When O_C in SnSi₄C (No. 156) (1 in every 4 substituted) is calculated with r2SCANh, the computed width of the largest electronic gap close to EF is 0.525 eV and the computed HOMO-LUMO gap is 0.525 eV.

We ran r²SCAN on the (10-10) surface of In3SbTe2 (P-3m1) (7.5 Å film) and found that its mean NN distance is 2.891 Å, its separation of the film's two opposite outermost atomic planes is 7.181 Å and its minimum interatomic distance is 2.798 Å.

When Au_Co in delafossite PtCoO₂ (1 in every 7 substituted) is calculated with r²SCAN, the density of states within about 0.4 eV of the Fermi energy is 0.219 states/eV per atom, the spin polarisation in the vicinity of the Fermi level is 18.24 %, the M_tot per cell is 2.019 μ_B and the maximum local spin moment is 0.787 μ_B.

When Mo_Re in Li₅ReN₄ (lithium rhenium nitride) (No. 59) (1 in every 4 substituted) is calculated with LDA, the M_tot per cell is 1 μ_B and the maximum local spin moment is 0.112 μ_B.

When AuAg intermetallic (No. 164) is calculated with r²SCAN (remark: doubtful), the density of states within about 0.4 eV of the Fermi energy is 0.322 states/eV per atom.

When V_Al (q = 0) (site 1 of 2) in Nb₁₂MoAl₃ intermetallic (No. 47) (32-atom simulation cell) is calculated with r²SCAN, the density of states within about 0.4 eV of the Fermi energy is 1.000 states/eV per atom.

When Al_In (next to 2 S and 2 Se) in AgIn₅S₄Se₄ (No. 111) (1 in every 10 substituted) is calculated with r²SCAN, the lattice parameter along the a axis is 5.696 Å, the unit-cell parameter c is 11.70 Å, the average of the 4 shortest interatomic distances from the doping site is 2.356 Å and the volume change per atom is -1.720 %.

We ran optB86b-vdW on a sheet of Bi2SSe2 (R3m) (1 layer) (remark: doubtful) and found that its IP is 6.45 eV.